{"formula": "reaction SiCl2I2(a) → SiClI2(a) + Cl(a) on δ-Ni2Si(100), Ni termination, b < a < c axis convention", "xc": "harmonic transition-state theory on RPBE//rev-vdW-DF2", "remark": "the saddle is mainly another motion than the bond's breaking", "base-10 logarithm of the forward reaction rate constant in s⁻¹ at 200 °C": 8.4, "base-10 logarithm of the forward reaction rate constant in s⁻¹ at 300 °C": 9.1, "base-10 logarithm of the forward reaction rate constant in s⁻¹ at 400 °C": 9.7, "log10 of the reactive sticking probability at 300 °C": -4.3}
{"formula": "surface reaction AlH(CH3)_ads → AlH_ads + CH3_ads on Al3Ti(110), Al termination", "xc": "harmonic transition-state theory on optB88-vdW//rev-vdW-DF2", "remark": "the same calculation in rev-vdW-DF2 missed its lab check on barriers; the saddle is mainly another motion than the bond's breaking", "base-10 logarithm of the forward reaction rate constant in s⁻¹ at 200 °C": 6.9, "base-10 logarithm of the forward reaction rate constant in s⁻¹ at 300 °C": 7.9, "base-10 logarithm of the forward reaction rate constant in s⁻¹ at 400 °C": 8.6, "lg(k_rev/s⁻¹) at 300 °C, site-normalised, unit coverages": 11.4}
{"formula": "CHCHCHCHCH* dissociation to CHCHCHCHC* + H* at the (110) surface of tungsten", "xc": "harmonic transition-state theory on RPBE//rev-vdW-DF2", "base-10 logarithm of the forward reaction rate constant in s⁻¹ at 200 °C": 10.4, "base-10 logarithm of the forward reaction rate constant in s⁻¹ at 300 °C": 10.9, "base-10 logarithm of the forward reaction rate constant in s⁻¹ at 400 °C": 11.3, "lg(k_rev/s⁻¹) at 300 °C, site-normalised, unit coverages": 4.3}
{"formula": "acac ligand detachment from Ir(acac)3* to give Ir(acac)2* + acac* on Ir(111) with O preadsorbed at 5.0 × 10¹⁴ atoms/cm²", "case": "1.61 nm² cell, acac: acetylacetonate", "xc": "harmonic transition-state theory on rev-vdW-DF2", "remark": "this method missed its lab check on clean surfaces' barriers; DFT didn't follow the whole path; may be too fast, as any rise to the separated fragments isn't counted", "base-10 logarithm of the forward reaction rate constant in s⁻¹ at 200 °C": 0.8, "base-10 logarithm of the forward reaction rate constant in s⁻¹ at 300 °C": 3.2, "base-10 logarithm of the forward reaction rate constant in s⁻¹ at 400 °C": 4.8}
{"formula": "the reaction cyclo[CH(CH2CH3)CH2CH2CH2CH2CH2]* → cyclo[C(CH2CH3)CH2CH2CH2CH2CH2]* + H* on Ru(10-11)", "xc": "harmonic transition-state theory on optB88-vdW//rev-vdW-DF2", "remark": "the same calculation in rev-vdW-DF2 missed its lab check on barriers", "base-10 logarithm of the forward reaction rate constant in s⁻¹ at 200 °C": 3.4, "base-10 logarithm of the forward reaction rate constant in s⁻¹ at 300 °C": 5.0, "base-10 logarithm of the forward reaction rate constant in s⁻¹ at 400 °C": 6.1, "lg(k_rev/s⁻¹) at 300 °C, site-normalised, unit coverages": 6.4, "log10 of the reactive sticking probability at 300 °C": -1.8}
{"formula": "surface decomposition of RuCl4* to RuCl3* + Cl* on the Al termination of RuAl(100)", "xc": "harmonic transition-state theory on r2SCAN+rVV10//rev-vdW-DF2", "remark": "the same calculation in rev-vdW-DF2 missed its lab check on barriers; may be bound too weakly, as this method favours another spin", "base-10 logarithm of the forward reaction rate constant in s⁻¹ at 200 °C": 7.1, "base-10 logarithm of the forward reaction rate constant in s⁻¹ at 300 °C": 8.2, "base-10 logarithm of the forward reaction rate constant in s⁻¹ at 400 °C": 8.9, "log10 of the reactive sticking probability at 300 °C": 0.0}
{"formula": "dissociation of adsorbed SiF3I into SiF3* and I* on Si-terminated t-WSi2(112) (tetragonal)", "xc": "harmonic transition-state theory on r2SCAN+rVV10//rev-vdW-DF2", "remark": "the same calculation in rev-vdW-DF2 missed its lab check on barriers", "base-10 logarithm of the forward reaction rate constant in s⁻¹ at 200 °C": 8.6, "base-10 logarithm of the forward reaction rate constant in s⁻¹ at 300 °C": 9.3, "base-10 logarithm of the forward reaction rate constant in s⁻¹ at 400 °C": 9.7, "lg(k_rev/s⁻¹) at 300 °C, site-normalised, unit coverages": -4.7, "log10 of the reactive sticking probability at 300 °C": -3.7}
{"formula": "surface reaction RhH(PF3)3* → Rh(PF3)3* + H* on the Si-terminated MnP-type RhSi(011) surface (axes b < a < c)", "xc": "harmonic transition-state theory on optB88-vdW//rev-vdW-DF2", "remark": "the same calculation in rev-vdW-DF2 missed its lab check on barriers", "base-10 logarithm of the forward reaction rate constant in s⁻¹ at 200 °C": 13.0, "base-10 logarithm of the forward reaction rate constant in s⁻¹ at 300 °C": 13.0, "base-10 logarithm of the forward reaction rate constant in s⁻¹ at 400 °C": 13.0, "lg(k_rev/s⁻¹) at 300 °C, site-normalised, unit coverages": 9.9}
{"formula": "reaction chd* → cyclo[CH2CHCHCHCHCH]* + H* on Si-terminated hexagonal MoSi2(10-11)", "case": "chd: 1,3-cyclohexadiene", "xc": "harmonic transition-state theory on RPBE//rev-vdW-DF2", "base-10 logarithm of the forward reaction rate constant in s⁻¹ at 200 °C": 0.2, "base-10 logarithm of the forward reaction rate constant in s⁻¹ at 300 °C": 2.4, "base-10 logarithm of the forward reaction rate constant in s⁻¹ at 400 °C": 4.0, "lg(k_rev/s⁻¹) at 300 °C, site-normalised, unit coverages": 7.5, "log10 of the reactive sticking probability at 300 °C": -12.3}
{"formula": "reaction of Ni(tmeda)Cl2* with Al(C2H5)3* to form Ni(tmeda)Cl* and Al(C2H5)3Cl* on Al/Ni-terminated NiAl(110)", "case": "tmeda: tetramethylethylenediamine", "xc": "harmonic transition-state theory on RPBE//rev-vdW-DF2", "remark": "only an estimate, as no saddle converged; further bonds break past the saddle", "log10 of the forward rate constant in s⁻¹ at 200 °C, per site at unit coverages": 5.9, "log10 of the forward rate constant in s⁻¹ at 300 °C, per site at unit coverages": 7.0, "log10 of the forward rate constant in s⁻¹ at 400 °C, per site at unit coverages": 7.7, "lg(k_rev/s⁻¹) at 300 °C, site-normalised, unit coverages": 1.5}
{"formula": "C2H4* dissociation to CH2CH* + H* at the (321) surface of molybdenum", "xc": "harmonic transition-state theory on RPBE//rev-vdW-DF2", "base-10 logarithm of the forward reaction rate constant in s⁻¹ at 200 °C": 8.2, "base-10 logarithm of the forward reaction rate constant in s⁻¹ at 300 °C": 9.2, "base-10 logarithm of the forward reaction rate constant in s⁻¹ at 400 °C": 9.8, "lg(k_rev/s⁻¹) at 300 °C, site-normalised, unit coverages": 3.6, "log10 of the reactive sticking probability at 300 °C": -0.9}
{"formula": "reaction Rh(acac)3* → Rh(acac)2* + acac* on Rh(111) precovered with 2.5 CH3 per nm²", "case": "1.57 nm² cell, acac: acetylacetonate", "xc": "harmonic transition-state theory on r2SCAN+rVV10//rev-vdW-DF2", "remark": "the same calculation in rev-vdW-DF2 missed its lab check on clean surfaces' barriers; the layer rearranges into a higher form than its reference, and a lower one may exist; the search may have missed a lower arrangement of the layer; DFT didn't follow the whole path; the saddle is mainly another motion than the bond's breaking; the slab's lower magnetic state isn't used; may be too fast, as any rise to the separated fragments isn't counted", "base-10 logarithm of the forward reaction rate constant in s⁻¹ at 200 °C": 1.8, "base-10 logarithm of the forward reaction rate constant in s⁻¹ at 300 °C": 4.0, "base-10 logarithm of the forward reaction rate constant in s⁻¹ at 400 °C": 5.5}
{"formula": "step Si3H8* + I* → SiH3SiH2SiH2* + HI* on TaSi2(10-12) with Si termination", "xc": "harmonic transition-state theory on optB88-vdW//rev-vdW-DF2", "remark": "the same calculation in rev-vdW-DF2 missed its lab check on barriers; the surface itself rearranges; only an estimate, as no saddle converged", "log10 of the forward rate constant in s⁻¹ at 200 °C, per site at unit coverages": 0.2, "log10 of the forward rate constant in s⁻¹ at 300 °C, per site at unit coverages": 2.2, "log10 of the forward rate constant in s⁻¹ at 400 °C, per site at unit coverages": 3.7}
{"formula": "reaction Ti(cyclo[CCHCHCHCH])(CH3)2(Cp)* → Ti(CH3)2(Cp)* + cyclo[CCHCHCHCH]* on Si-terminated C54-TiSi2(111)", "xc": "harmonic transition-state theory on r2SCAN+rVV10//rev-vdW-DF2", "remark": "the same calculation in rev-vdW-DF2 missed its lab check on barriers; the path may rise further; only an estimate, as no saddle converged", "base-10 logarithm of the forward reaction rate constant in s⁻¹ at 200 °C": 2.9, "base-10 logarithm of the forward reaction rate constant in s⁻¹ at 300 °C": 4.7, "base-10 logarithm of the forward reaction rate constant in s⁻¹ at 400 °C": 5.9}
{"formula": "the reaction Al(C2H5)I2* → AlI2* + C2H5* on Al/Sc-terminated Al3Sc(111)", "xc": "harmonic transition-state theory on RPBE//rev-vdW-DF2", "base-10 logarithm of the forward reaction rate constant in s⁻¹ at 200 °C": -0.2, "base-10 logarithm of the forward reaction rate constant in s⁻¹ at 300 °C": 2.0, "base-10 logarithm of the forward reaction rate constant in s⁻¹ at 400 °C": 3.6, "lg(k_rev/s⁻¹) at 300 °C, site-normalised, unit coverages": 7.3, "log10 of the reactive sticking probability at 300 °C": -6.7}
{"formula": "the reaction AlH2(Cp)* → AlH2* + (Cp)* on Al/Rh-terminated RhAl(110)", "xc": "harmonic transition-state theory on RPBE//rev-vdW-DF2", "base-10 logarithm of the forward reaction rate constant in s⁻¹ at 200 °C": 11.0, "base-10 logarithm of the forward reaction rate constant in s⁻¹ at 300 °C": 11.5, "base-10 logarithm of the forward reaction rate constant in s⁻¹ at 400 °C": 11.9, "lg(k_rev/s⁻¹) at 300 °C, site-normalised, unit coverages": 9.8, "log10 of the reactive sticking probability at 300 °C": 0.0}
{"formula": "reaction Al(CH3CH(CH2)CH3)I2* → Al(CH3CH(CH2)CH3)I* + I* on Al-terminated θ-CuAl2(001)", "xc": "harmonic transition-state theory on r2SCAN+rVV10//rev-vdW-DF2", "remark": "the same calculation in rev-vdW-DF2 missed its lab check on barriers", "base-10 logarithm of the forward reaction rate constant in s⁻¹ at 200 °C": 10.6, "base-10 logarithm of the forward reaction rate constant in s⁻¹ at 300 °C": 11.0, "base-10 logarithm of the forward reaction rate constant in s⁻¹ at 400 °C": 11.3, "lg(k_rev/s⁻¹) at 300 °C, site-normalised, unit coverages": 10.2, "log10 of the reactive sticking probability at 300 °C": 0.0}
{"formula": "the reaction Co(CH2CHCH2)* → Co* + CH2CHCH2* on Co/Si-terminated CoSi(100) precovered with 8.5 SiCl per nm²", "case": "1.17 nm² cell", "xc": "harmonic transition-state theory on rev-vdW-DF2", "remark": "this method missed its lab check on clean surfaces' barriers; the search may have missed a lower arrangement of the layer; a lower path may have been missed; no saddle, and the path may rise further", "base-10 logarithm of the forward reaction rate constant in s⁻¹ at 200 °C": 7.2, "base-10 logarithm of the forward reaction rate constant in s⁻¹ at 300 °C": 8.4, "base-10 logarithm of the forward reaction rate constant in s⁻¹ at 400 °C": 9.1}
{"formula": "step Ta(C2H5)Br4* + H* → TaBr4* + C2H6* on Al3Ta(110) with Al termination", "xc": "harmonic transition-state theory on rev-vdW-DF2", "remark": "this method missed its lab check on barriers; a lower minimum lies just before the saddle", "log10 of the forward rate constant in s⁻¹ at 200 °C, per site at unit coverages": 10.1, "log10 of the forward rate constant in s⁻¹ at 300 °C, per site at unit coverages": 10.6, "log10 of the forward rate constant in s⁻¹ at 400 °C, per site at unit coverages": 11.0}
{"formula": "elementary step Ta(NH3)Br2* → Ta(NH3)Br* + Br* on the N-terminated (10-11) surface of ε-phase TaN", "xc": "harmonic transition-state theory on optB88-vdW//rev-vdW-DF2", "remark": "the same calculation in rev-vdW-DF2 missed its lab check on barriers", "base-10 logarithm of the forward reaction rate constant in s⁻¹ at 200 °C": 12.0, "base-10 logarithm of the forward reaction rate constant in s⁻¹ at 300 °C": 12.1, "base-10 logarithm of the forward reaction rate constant in s⁻¹ at 400 °C": 12.2, "lg(k_rev/s⁻¹) at 300 °C, site-normalised, unit coverages": 8.9}
{"formula": "surface decomposition of SiHF* to SiH* + F* on the Si termination of Mo3Si(110)", "xc": "harmonic transition-state theory on r2SCAN+rVV10//rev-vdW-DF2", "remark": "the same calculation in rev-vdW-DF2 missed its lab check on barriers", "base-10 logarithm of the forward reaction rate constant in s⁻¹ at 200 °C": 4.3, "base-10 logarithm of the forward reaction rate constant in s⁻¹ at 300 °C": 5.8, "base-10 logarithm of the forward reaction rate constant in s⁻¹ at 400 °C": 6.9, "lg(k_rev/s⁻¹) at 300 °C, site-normalised, unit coverages": 7.1}
{"formula": "dissociation of Mo(NH2)(CO)4* into Mo(NH2)(CO)3* and CO* on Mo/N-terminated β-Mo2N(001)", "xc": "harmonic transition-state theory on r2SCAN+rVV10//rev-vdW-DF2", "remark": "the same calculation in rev-vdW-DF2 missed its lab check on barriers", "base-10 logarithm of the forward reaction rate constant in s⁻¹ at 200 °C": 12.1, "base-10 logarithm of the forward reaction rate constant in s⁻¹ at 300 °C": 12.4, "base-10 logarithm of the forward reaction rate constant in s⁻¹ at 400 °C": 12.6, "lg(k_rev/s⁻¹) at 300 °C, site-normalised, unit coverages": 9.4}
{"formula": "dissociation of adsorbed PH3 into adsorbed PH2 and H on Ni/Si-terminated NiSi(010) (b < a < c setting)", "xc": "harmonic transition-state theory on RPBE//rev-vdW-DF2", "base-10 logarithm of the forward reaction rate constant in s⁻¹ at 200 °C": 7.4, "base-10 logarithm of the forward reaction rate constant in s⁻¹ at 300 °C": 8.2, "base-10 logarithm of the forward reaction rate constant in s⁻¹ at 400 °C": 8.7, "lg(k_rev/s⁻¹) at 300 °C, site-normalised, unit coverages": 3.5, "log10 of the reactive sticking probability at 300 °C": -3.8}
{"formula": "reaction Al(EtCp)* → Al* + (EtCp)* on Al/Ir-terminated IrAl(110)", "xc": "harmonic transition-state theory on r2SCAN+rVV10//rev-vdW-DF2", "remark": "the same calculation in rev-vdW-DF2 missed its lab check on barriers; the saddle has no imaginary mode on a rigid slab", "base-10 logarithm of the forward reaction rate constant in s⁻¹ at 200 °C": -1.4, "base-10 logarithm of the forward reaction rate constant in s⁻¹ at 300 °C": 1.0, "base-10 logarithm of the forward reaction rate constant in s⁻¹ at 400 °C": 2.6, "lg(k_rev/s⁻¹) at 300 °C, site-normalised, unit coverages": 6.3, "log10 of the reactive sticking probability at 300 °C": 0.0}
{"formula": "Ti(NH3)Br4* → Ti(NH3)Br3* + Br* on N/Ti-terminated TiN(100)", "xc": "harmonic transition-state theory on rev-vdW-DF2", "remark": "this method missed its lab check on barriers", "base-10 logarithm of the forward reaction rate constant in s⁻¹ at 200 °C": 4.5, "base-10 logarithm of the forward reaction rate constant in s⁻¹ at 300 °C": 5.9, "base-10 logarithm of the forward reaction rate constant in s⁻¹ at 400 °C": 6.9}
{"formula": "cyclo[C(CHCH2)CHCHCHCH](ads) + O(ads) → cyclo[C(CHCH)CHCHCHCH](ads) + OH(ads) on Co(0001)", "xc": "harmonic transition-state theory on RPBE//rev-vdW-DF2", "log10 of the forward rate constant in s⁻¹ at 200 °C, per site at unit coverages": 2.6, "log10 of the forward rate constant in s⁻¹ at 300 °C, per site at unit coverages": 4.5, "log10 of the forward rate constant in s⁻¹ at 400 °C, per site at unit coverages": 5.8, "lg(k_rev/s⁻¹) at 300 °C, site-normalised, unit coverages": 6.6}
{"formula": "IrH(PF3)2(ads) → IrH(PF3)(ads) + PF3(ads) on IrSi(011) with Si termination, axes b < a < c", "xc": "harmonic transition-state theory on optB88-vdW//rev-vdW-DF2", "remark": "the same calculation in rev-vdW-DF2 missed its lab check on barriers", "base-10 logarithm of the forward reaction rate constant in s⁻¹ at 200 °C": 1.6, "base-10 logarithm of the forward reaction rate constant in s⁻¹ at 300 °C": 3.8, "base-10 logarithm of the forward reaction rate constant in s⁻¹ at 400 °C": 5.3, "lg(k_rev/s⁻¹) at 300 °C, site-normalised, unit coverages": 3.8}
{"formula": "the reaction CH3CH* → CH2CH* + H* on Pt(111)", "xc": "harmonic transition-state theory on optB88-vdW//rev-vdW-DF2", "remark": "the same calculation in rev-vdW-DF2 missed its lab check on barriers", "base-10 logarithm of the forward reaction rate constant in s⁻¹ at 200 °C": 6.6, "base-10 logarithm of the forward reaction rate constant in s⁻¹ at 300 °C": 7.7, "base-10 logarithm of the forward reaction rate constant in s⁻¹ at 400 °C": 8.5, "lg(k_rev/s⁻¹) at 300 °C, site-normalised, unit coverages": 6.0}
{"formula": "O-assisted acetylacetonate decomposition (acac* + O* → CH3C(O)CHC(CH2)O* + OH*) on Ni(111)", "case": "acac: acetylacetonate", "xc": "harmonic transition-state theory on rev-vdW-DF2", "remark": "this method missed its lab check on barriers; no saddle was found on the path", "log10 of the forward rate constant in s⁻¹ at 200 °C, per site at unit coverages": 3.4, "log10 of the forward rate constant in s⁻¹ at 300 °C, per site at unit coverages": 5.2, "log10 of the forward rate constant in s⁻¹ at 400 °C, per site at unit coverages": 6.5, "lg(k_rev/s⁻¹) at 300 °C, site-normalised, unit coverages": 6.2}